Simulation summary

monolayer MoS2 on a polar monolayer of α-In2Se3-type Ga2S3, 2×2 on √3×√3 cells, rotated by 30°, the polar layer strained to fit, the polar layer's dipole away from MoS2, which lies on its sixfold side; HSE06 on r2SCAN+rVV10 geometries (remark: not checked against measurements); valence band maximum relative to the vacuum above (at K in the supercell's folded zone) -6.387 eV; layer 1 contribution to the VBM (layers counted from the bottom) 0.00 %; layer 2 contribution to the VBM (layers counted from the bottom) 100 %; vacuum-aligned CBM (top-surface vacuum, supercell Γ) -5.019 eV; share of the CBM partial charge density in layer 1 from the bottom 98 %; share of the CBM partial charge density in layer 2 from the bottom 2 %
gaseous Ru(C2H4)(CO)4, name: tetracarbonyl(ethylene)ruthenium; binary-encounter-Bethe (BEB) theory on Hartree-Fock orbitals with an ωB97M-V threshold (remark: not checked against measurements; Hartree-Fock's electronic state may differ from DFT's); maximum total EI cross section 19.8 Å²; position of the maximum in the electron ionisation cross-section 89 eV
binding of F⁻ to [FeF(H$_2$O)$_5$]²⁺ in aqueous solution to form [FeF$_2$(H$_2$O)$_4$]⁺ and H$_2$O; ωB97M-V/SMD//B3LYP-D4 with 12 explicit outer waters (remark: this method missed its lab check; the method's mean absolute error on like measurements is 1.8 log units); binding constant expressed as log10 K at 25 °C 6.7; standard reaction Gibbs energy at 25 °C -38.4 kJ/mol
In-Ga-Zn oxide (amorphous, 3:1:1 metal atomic ratio), Ga atom (with a share of the trapped electrons; neighbours O at 1.86, 1.88 and 1.95 Å; nearest metal Zn at 2.34 Å; 2.62 Å from the defect) at interstitial H (charge -1; as a hydroxyl; nearest metals Zn at 2.3 Å, Zn at 2.4 Å, Ga at 2.5 Å, Ga at 2.6 Å and In at 2.6 Å); r2SCAN meta-GGA (remark: such values missed their lab check; a learned potential made the glass; it may ionize in a larger cell; metals trap two of the electrons, and in HSE06 such forms are almost never as stable as charge +1); C_Q (e²qQ/h) of ⁷¹Ga -25.8 MHz; asymmetry parameter η of the electric field gradient tensor 0.81
BHCl on the (321) surface of molybdenum; rev-vdW-DF2 (remark: this method missed its lab check; some starts fell apart, so it may be short-lived); ΔE$_f$ (vs. BH$_3$(g), HCl(g), H$_2$(g)) -3.15 eV
amorphous Si$_3$N$_4$ with surface densities of 4.3 NH$_2$ and 4.3 NH per nm², (cyclopentadienyl)tris(dimethylamido)hafnium adsorbed on a full inhibitor layer of methanesulfonic acid (bound by MeSO3H + NH2* → CH3SO3* + NH3; 3.4 per nm²), less one molecule per cell,, in-plane cell area 1.16 nm²; transition-state theory on optB88-vdW//r2SCAN+rVV10 (remark: not checked against measurements; one patch of a glass that a learned potential made; the slab has a lower form; with estimated vibrations); E$_a$(molecular desorption, 250 °C) in the Arrhenius rate law 1.13 eV; decadic logarithm of the molecular desorption rate constant in s⁻¹ at 150 °C 5.7; decadic logarithm of the molecular desorption rate constant in s⁻¹ at 250 °C 8.2; decadic logarithm of the molecular desorption rate constant in s⁻¹ at 350 °C 10.0
tetragonal P4mm PbTiO$_3$(001) slab between two TiN(001) contacts held at the same potential, 16 cation planes thick, ending in TiO2 below and PbO above, rock-salt TiN strained to fit the film, abrupt single-domain model, polarized away from the top interface, planes counted from the interface that the polarization points away from; r2SCAN+rVV10 (remark: not checked against measurements; the electrode is strained by up to 8.1%); average Bader charge of the cations in cation plane 1 1.32 e; average Bader charge of the cations in cation plane 2 2.25 e; average Bader charge of the cations in cation plane 3 1.42 e; average Bader charge of the cations in cation plane 4 2.27 e; average Bader charge of the cations in cation plane 5 1.42 e; average Bader charge of the cations in cation plane 6 2.28 e
HCHO(a) → CH$_2$(a) + O(a) on the Rh(211) facet; harmonic transition-state theory on r2SCAN+rVV10//rev-vdW-DF2 (remark: the same calculation in rev-vdW-DF2 missed its lab check on barriers; the slab's lower magnetic state isn't used); log10 of the rate constant of the forward reaction in s⁻¹ at 200 °C 3.2; log10 of the rate constant of the forward reaction in s⁻¹ at 300 °C 4.8; log10 of the rate constant of the forward reaction in s⁻¹ at 400 °C 6.0; log10 of the reverse reaction rate per site in s⁻¹ at unit coverages and 300 °C 1.6; log10 of the reaction probability per incident gas molecule at 300 °C 0.0
the gas-phase ion-pair formation e⁻ + MeCHO → CH2CHO⁺ (rearranged) + H⁻ + e⁻, parent molecule: acetaldehyde; r2SCAN-D4//ωB97X-D3(BJ) (remark: not checked against measurements); thermochemical threshold E$_{th}$(0 K) 12.41 eV
bare Si(100), with buckled dimers (p(2×2)), Cl atom (bonded to Si of the surface; one of 2 alike) of reacted GeCl4 (split into Cl2Ge (on Si) and 2 × Cl (on Si)), coverage 0.85 per nm²; r2SCAN+rVV10 (remark: other products may be lower); Cl–Si bond length to the surface 2.08 Å; perpendicular height above the outermost heavy atom of the adsorbate-free substrate 1.7 Å
In-Ga-Zn oxide (amorphous, 2:2:1 metal atomic ratio), O atom (of a hydroxyl; neighbours Ga at 1.89 Å (which has 4 O), In at 2.17 Å (6 O); H at 0.994 Å; 0.99 Å from the defect) at interstitial H (charge +1; as a hydroxyl; nearest metals Ga at 2.4 Å, In at 2.5 Å, Ga at 2.7 Å, Ga at 2.8 Å and In at 3.2 Å); LAK ΔSCF on r2SCAN geometries (remark: a learned potential made the glass; without the cell's charged background, about 0.2 eV higher per unit of positive charge); O 1s chemical shift in binding energy, referenced to the average of all O sites in the defect-free film 1.13 eV
surface reaction Al(CH$_3$)$_3$(ads) + RhCl(CO)$_2$(ads) → Al(CH$_3$)$_3$Cl(ads) + Rh(CO)$_2$(ads) on Al/Rh-terminated RhAl(110); RPBE//rev-vdW-DF2 (remark: this method puts whole depositions too far uphill; a pose with a barely broken bond is lower); reaction energy relative to isolated adsorbed species, without coadsorbate interactions -0.18 eV
parallel bilayer of PtS2 on HfS2 in AbC CaB stacking, atomic planes listed from the bottom, A/B/C for anions, layers strained to share one in-plane unit cell; DFT-LDA (remark: not checked against measurements); ΔE$_{stack}$ vs. AbC AbC 95.76 meV per unit cell; vdW gap d$_{vdW}$ (atomic plane to atomic plane) 3.466 Å; out-of-plane potential difference (top minus bottom, in vacuum) 130.1 mV
atomically smooth, adsorbate-free Si-terminated CaSi(110) with the CrB structure, as-cut d$_{12}$ = 0.57 Å, second layer (Si), 1x1 surface unit cell; r2SCAN meta-GGA; change in the topmost interlayer distance, relative to its unrelaxed value -0.7 %
4H-SiC [P63mc], Pd on C's site, 4H polytype, hexagonal (h) C site, charge +2, no free-carrier scattering, 1e20 defects/cm³, averaged over directions; PBEsol (partly with r2SCAN force constants) + T-matrix and Boltzmann transport (remark: the same calculation in r2SCAN missed its lab check on dopants that give free carriers; the defect's scattering is probably a little low; from a small supercell, whose images affect the defect strongly); lattice thermal conductivity κ$_L$ at room temperature including only the force-constant perturbation of the defect 181 W/m·K
cubic Ga$_4$Pt$_{13}$Y$_6$ [Im$\bar{3}$m, No. 229], at the r2SCAN equilibrium geometry; r2SCAN + spin-orbit coupling + Boltzmann transport with a constant mean free path (remark: not checked against measurements); relative resistivity change in a transverse magnetic field (orbital effect, averaged over three axes, B times mean free path of 100 T nm) 2.0 %; relative resistivity change in a transverse magnetic field (orbital effect, averaged over three axes, B times mean free path of 1000 T nm) 59 %; longitudinal orbital MR ratio [ρ(B) − ρ(0)]/ρ(0) at Bℓ = 100 T nm, three-axis mean 0.86 %; longitudinal orbital MR ratio [ρ(B) − ρ(0)]/ρ(0) at Bℓ = 1000 T nm, three-axis mean 23 %
acetylacetone (enol) adsorbed on a free monolayer of MoS2, intact molecule, surface coverage 0.72 nm^-2; r2SCAN+rVV10 (remark: not checked against measurements); energy of adsorption, negative when adsorption is favorable -0.54 eV
NH$_3$-promoted aqueous-phase hydrolysis of the Si-O linkage in the Si(OH)$_2$F-OSiH$_3$ cluster representing SiO$_2$, with 3 extra explicit water molecules and 1 M etchant, via an associative route; ωB97M-V/SMD//B3LYP-D4 (remark: this method missed its lab check); gas-phase ΔE$_{el}$ part of the activation Gibbs energy at 25 °C -20.4 kJ/mol; ΔΔG‡_solv (continuum model, 25 °C) -11.5 kJ/mol; zero-point vibrational energy (ZPVE) contribution to the Gibbs energy of activation at 25 °C 16.9 kJ/mol; thermal contribution to the activation enthalpy (excluding zero-point energy) at 25 °C -4.8 kJ/mol; entropic contribution (−TΔS‡) to the Gibbs free energy of activation at 25 °C 64.8 kJ/mol
H/Si(001)-(2×1), reaction SnH4(g) + H* → SnH3* + H2(g) (exchange with a surface group; the two bonds swap partners) at a surface Ge atom next to Ge, in-plane supercell area 2.36 nm²; HSE06-D3(BJ)//r2SCAN+rVV10 (remark: not checked against measurements); activation energy with respect to the adsorbed reactant 1.80 eV; ΔE‡ measured from the infinitely separated reactants 1.44 eV; reverse reaction barrier relative to the adsorbed product state 2.28 eV; effective energy barrier including the desorption step (largest climb from any state to any later state) 1.80 eV
bare Mo(110) versus methylated amorphous SiO$_2$ (a model of SiOCH), with 2.8 Si-CH$_3$ and 1.4 OH per nm², initial uptake of MoCl5 after the inhibitor pyridine (100 Pa; a full layer wherever it stays), precursor partial pressure 10 Pa; transition-state theory on r2SCAN+rVV10 (no better than guessing on published processes) (remark: this method missed its lab check on sticking probabilities; first steps on ideal surfaces, not a film's selectivity; one patch of a glass that a learned potential made; the slab may have a lower form; this approach missed its lab check on selectivity; uptake on Mo(110) may be too high); log10 of the Mo(110)/SiOCH uptake rate ratio at 250 °C 3.3; log10 of the Mo(110)/SiOCH uptake rate ratio at 400 °C 3.7
adsorbate-free (111) surface of CoSi$_2$ with Si/Co/Si as its top three atomic layers, surface Co atom (bonded to 7 Si, and to Si of the adsorbate; 0.5 Å below the adsorbate-free surface's top heavy atom) beside intact adsorbed SiCl2, 0.91 nm⁻² coverage; PBEsol ΔSCF on r2SCAN+rVV10 geometries (remark: its lab check passed, but had no case like this); Co 2p3/2 binding energy shift relative to the substrate peak 0.00 eV
In-Ga-Zn oxide (amorphous, 2:1:1 metal atomic ratio), O atom (bonded to 4 In; 3.99 Å from the defect) at an O vacancy (charge 0; the missing O was bonded to 3 In and 1 Zn; nearest metals Zn at 1.7 Å, In at 2.1 Å, In at 2.1 Å, In at 2.6 Å and In at 3.5 Å); r2SCAN meta-GGA (remark: such values missed their lab check; a learned potential made the glass); oxygen-17 quadrupolar coupling C_Q 3.10 MHz; asymmetry parameter η of the electric field gradient tensor 0.56
rutile-phase TiO$_2$ containing 1 Y and 1 Ta in place of Ti atoms per 8 formula units, most stable configuration found, cell and ions fully relaxed, Cm symmetry, ideal rutile axes (a ≤ b); DFT-LDA (remark: not checked against measurements; the cell is polar, so this may be a frozen ferroelectric's response; undoped rutile TiO2 comes out much too soft; includes local shifts around the defects); point-charge polarization with formal ionic charges 3.2 μC cm⁻²
gas-phase ion-pair formation e⁻ + Zr(OiPr)4 → Zr(OiPr)3⁺ + OiPr⁻ + e⁻; ωB97M-V//ωB97X-D3(BJ) (remark: not checked against measurements); thermochemical threshold E$_{th}$(0 K) 8.84 eV